1. Al2 B1 In1 N4 (P3m1): HSE06 theoretical min. direct gap 2.140 eV
2. Mg1 O2 Zn1 (P3m1): PBE bulk modulus B_0 121 GPa
3. CuZnCl4 (P-4m2), -0.75% biaxial strain in the (001) plane: PBE+D3(BJ) (001) out-of-plane strain 1.059 %
4. Ba2 O9 Sr1 Ti3 (P4/mmm), ε_[001] = +0.5%, uniaxial: MACE-MPA-0 (machine-learned potential) average volume per atom 12.9 Å3/atom
5. Hg1 Na2 O2 (I4/mmm), ε_biax = +2.4% in the (001) plane: HSE06@PBE theoretical VBM–CBM gap 3.20 eV
6. TaNbO5 (Pm), +2% uniaxial strain along [001]: LDA unit cell dimension a 3.790 Å, unit cell dimension c 6.851 Å, D_calc 6.303 g cm⁻³, distance from O to its farthest first-shell neighbor 2.231 Å, ⟨ε_⊥⟩ -0.926 %
7. Ge8 S1 Se7 (Pm), ε_biax = -3% in the (001) plane: LAK theoretical min. direct gap 0.405 eV
8. BaSnO2S (P4/mmm), at 10 GPa: LDA N(E_F) 0.044 states/eV per atom
9. HfSn3O8 (P2/m), -1.2% biaxial strain in the (001) plane: PBEsol average volume per atom 12.2 Å3/atom
10. MnFe2 (P-3m1): PBE net magnetization 1.68 μB/atom
11. Ge1 O6 Sn1 Zn2 (R3), ε_[0001] = +2%, uniaxial: SevenNet-0 (machine-learned potential) average volume per atom 11.3 Å3/atom
12. wurtzite AlP (P63mc): HSE06 theoretical VBM–CBM gap 2.75 eV; vs observed: AlP (F-43m): band gap 2.5 eV (0 K)
13. PbSi4C2Ge3 (R3m), +1.2% biaxial strain in the (0001) plane: rev-vdW-DF2 (0001) out-of-plane strain -0.389 %
14. Al3 As5 Ga3 N1 (Pmm2), under biaxial strain of +1.6% in the (001) plane, other dimensions fixed: optB88-vdW hole effective mass m_h* harmonically averaged over directions 0.119 m₀
15. O8 P2 Te1 (C2/m): r2SCAN (remark: doubtful: it includes the strain energy of another functional's geometry) formation energy per atom -1.67 eV atom⁻¹
16. Al3 Ga1 N4 (P-43m): PBEsol average volume per atom 10.7 Å3/atom
17. Al3 As2 Sb1 (P3m1): PBE average volume per atom 26.0 Å3/atom
18. S2 Se2 Te1 Zn5 (I-4m2), ε_[001] = +1%, uniaxial: PBEsol average volume per atom 22.2 Å3/atom
19. Br1 K1 Ni2 P1 (I4mm): WC theoretical VBM–CBM gap 0.00 eV
20. D022 HfAl3 (I4/mmm): r2SCAN+rVV10 DOS within ~0.2 eV of E_F 0.295 states/eV per atom, Fermi velocity averaged over the Fermi surface 6.946 10⁵ m/s
21. YNbC2 (R-3m): PET-OMat-S (machine-learned potential) elastic stiffness coefficient c44 151.5 GPa, ν_VRH 0.214, longitudinal wave speed c_L in a polycrystal 7.688 km s⁻¹, polycrystalline transverse sound velocity 4.639 km s⁻¹, elastic-constant Debye temperature T_D 644.2 K
22. Al6 Ta1 Ti1 (P4/mmm): LDA DOS within ~0.2 eV of E_F 0.274 states/eV per atom
23. Nb2 O8 Ti1 V1 (Cm), uniaxial [001] strain of +1.5%, laterally clamped: PBE theoretical VBM–CBM gap 0.00 eV
24. B13 Ge2 (R-3m): PBE DOS within ~0.4 eV of E_F 0.132 states/eV per atom
25. rutile tin dioxide, initial structure: Imma: PBEsol theoretical VBM–CBM gap 0.86 eV; vs observed: band gap 3.7 eV (rutile, 0 K)
26. Mg1 S1 Se1 Zn1 (P3m1): HSE06 theoretical min. direct gap 2.873 eV
27. MgGeO3 (I4/mcm), at 2.5 GPa: PBE (remark: doubtful) hole effective mass m_h* harmonically averaged over directions 2.094 m₀
28. Pd1 Ti1 Zn2 (P4/mmm): PBE DOS within ~0.2 eV of E_F 0.805 states/eV per atom, Fermi velocity averaged over the Fermi surface 3.465 10⁵ m/s
29. wurtzite gallium arsenide (P6_3mc): HSE06@PBE theoretical min. direct gap 1.255 eV; vs observed: GaAs (cubic, F-43m): band gap 1.4 eV (298 K)
30. TiO2 (P42/nmc), on the lattice of HfO2: LDA+U theoretical min. direct gap 2.451 eV; vs observed: unstrained TiO2 (anatase, I41/amd): smallest direct gap 3.5 eV
31. Fe (Fm-3m): PET-OMat-S (machine-learned potential) bulk modulus B_0 107 GPa; vs observed: Fe (Im-3m): bulk modulus 169.8 GPa (293 K, soft iron)
32. cesium tetrachlorochromate(II) (Cs2CrCl4) (I4/mmm), ε_biax = +2% in the (001) plane: PBE average volume per atom 33.7 Å3/atom